{"formula": "a-InGaZnO4 model prepared by cooling at 270 K/ps", "case": "Ga atom (bonded to 4 O; 3.63 Å from the defect) at interstitial H (charge -1; as a hydroxyl; nearest metals Zn at 2.5 Å, In at 2.5 Å, In at 2.7 Å, Zn at 2.7 Å and Zn at 2.8 Å)", "xc": "r²SCAN", "remark": "not checked against measurements; a learned potential made the glass; the structure isn't a minimum in HSE06; it may ionize in a larger cell; metals trap two of the electrons, and in HSE06 such forms are almost never as stable as charge +1; includes a lasting rearrangement of the glass; without the cell's charged background, about 0.2 eV higher per unit of positive charge; with the core hole its sign may differ", "initial-state Ga 1s core-level binding energy shift relative to the Ga average in the defect-free film [eV]": -0.02, "initial-state ΔBE(Ga 1s) vs. the same atom without the defect [eV]": 0.20}